crystal	space group	system	theory	theoretical VBM–CBM gap [eV]
PtNi2Al3	P-3m1	(10-10) surface, 3.6 Å film	PBEsol	0.00
Pt2PdNi3	P3m1	(11-20) surface, 6.7 Å film	HSE06	0.00
ordered In$_{0.4}$Al$_{0.6}$Sb	I-4m2, #119	(100)-oriented surface, 8.9 Å slab	HSE06	1.25
AlCo$_8$	I4/mmm, #139	(001)-oriented surface, 5.2 Å slab	HSE06	0.00